Simulation summary

compound  system  functional  remark  net spin on the atom (in its Voronoi cell) [electrons]
Si-I  (Au_Si–Fᵢ) defect complex, charge 0, spin 1, about Cs symmetry, nucleus: Si with 4 Si at 2.34 to 2.36 Å, 3.73 Å from the atom with the most spin, mean of 2 alike  DD-PBE0 on HSE06 geometries  the ground state is unsure  0.040